formula, system, method, remark, ¹⁷O A-tensor eigenvalue of smallest magnitude [MHz], oxygen-17 hyperfine interaction tensor eigenvalue with the middle absolute value [MHz], ¹⁷O principal hyperfine coupling constant (largest in magnitude) [MHz], core spin-polarisation contribution to A_iso(¹⁷O) [MHz]
zircon (ZrSiO4), "complex of a La-on-Zr substitution and a La-on-Zr substitution, charge +2, spin 2, about C2 symmetry, nucleus: O with 1 Si at 1.60 Å, 1 Zr at 2.15 Å and 1 La at 2.46 Å, 2.4 Å from the atom with the most spin, mean of 2 alike", DFT-HSE06, the defect's images may have set the spin's place, 2.91, 3.08, -11.1, 3.95